DFT results

When CaHfH6 [R-3m] is calculated with PET-OMat-S (machine-learned potential), the formation enthalpy is -0.3 eV/atom.
We ran DFT-LDA on NbTi2N3 [Immm, orthorhombic] (remark: doubtful: it includes the strain energy of another functional's geometry) and found that its formation enthalpy is -1.9 eV/atom.